Compound & Space group & System & Functional & Remark & Magnetic moment per atom [μ_B/atom] \\
\hline
AuRuC$_{2}$O$_{6}$ & R$\bar{3}$ & - & DFT (LDA) & doubtful & 0.10 \\
Heusler TiCo$_{2}$Mn & - & - & DFT (r2SCAN) & doubtful & 1.25 \\
Ta2RuCo & P4/mmm & - & DFT-PBE & not the ground state & 0.41 \\
AlCoPtNi & Pmmm & uniaxial strain ε = +1% along [001] & DFT-PBEsol & - & 0.44 \\